Calculated properties

crystal, symmetry, system, theory, remark, E_vac − EF [eV]
PtAu3In2, C2/m, "(100) surface, 19.0 Å film", DFT-LDA, -, 4.64
triclinic MoTi₅, P-1, "(110) surface, 7.9 Å film", DFT-LDA, -, 3.47
hexagonal AuBaGe, P-6m2, "(11-20) surface, 8.9 Å film", GGA-PBEsol, -, 3.22
monoclinic In₂PdLa₂, C2/m, "(010) surface, 8.0 Å film", r²SCAN, -, 2.93
tetragonal Cu₂PtCo, P4mm, "(110) surface, 3.8 Å film", HISS, -, 4.97
orthorhombic WNbSSe₃, Pmn2₁, "2D slab, 2 layers", optB88-vdW, doubtful, 5.79
orthorhombic Sn₂Au₂CuAg, Immm, "(001) surface, 13.5 Å film", DFT-LDA, -, 4.77
SnPd₅, -, "(110) slab, about 9 Å thick ({111} on the underlying cubic axes), with Ni for the outermost Pd", HSEsol, doubtful, 4.41
orthorhombic MoNb₃CN₂, Immm, "(100) surface, 6.5 Å film", GGA-PBEsol, -, 3.55
Hf3Si, Pm-3m, "(111) surface, 4.9 Å film", HSE, -, 4.13
zeta′-SnAu₅, -, "(10-10) surface, 8.8 Å film", HSE, -, 4.78
rhombohedral ZnCuRh₂Sc₄, R-3m, "(10-10) surface, 6.6 Å film", WC, -, 2.92